ωB97X-D3(BJ) predicts that gaseous InCl2(OH2)⁺ (singlet, cation of: aquadichloroindium) has a centre-to-ligand In–Cl distance of 2.223 Å, a R_In–O of 2.204 Å, a Cl–In–Cl angle of 159 ° and an angle subtended at In by Cl and O of 101 °. ωB97X-D3(BJ) gives gaseous InCl(NH2)⁻ (singlet, anion of: amidochloroindium) a R_In–Cl of 2.573 Å, a R_In–N of 2.124 Å and an angle subtended at In by Cl and N of 91 °. ωB97X-D3(BJ) gives the protolytic elimination of HCl from InCl₃ + N₂H₄ to form In(NH₂NH)Cl₂ in the gas phase a bond length r(In–Cl) (reactant 1, reacting bond) of 2.28 Å, a Mayer bond order (MBO) of the reactive In–Cl bond in the first reactant of 1.06, a q_Hirshfeld(In) in the first reactant of 0.67 e, a separation between the H and N atoms of the second reactant's reacting bond of 1.02 Å and a H–N Mayer bond order in the second reactant (reacting bond) of 0.99. ωB97X-D3(BJ) predicts that the exchange reaction InCl₃(g) + BH₃(g) → InHCl₂(g) + BH₂Cl(g) has a bond length r(In–Cl) (reactant 1, reacting bond) of 2.28 Å, a Mayer bond order (MBO) of the reactive In–Cl bond in the first reactant of 1.06, a q_Hirshfeld(In) in the first reactant of 0.67 e, a separation between the B and H atoms of the second reactant's reacting bond of 1.20 Å, a B–H Mayer bond order in the second reactant (reacting bond) of 0.98 and a boron partial charge in reactant 2 (Hirshfeld scheme) of 0.18 e. ωB97X-D3(BJ) gives gaseous InCl2Br⁻ (doublet, anion of: bromodichloroindium) a centre-to-ligand In–Cl distance of 2.429 Å, a R_In–Br of 2.570 Å, a minimum bond angle θ(Br–In–Cl) of 107 °, a max. bond angle Br-In-Cl of 108 ° and a Cl–In–Cl angle of 107 °.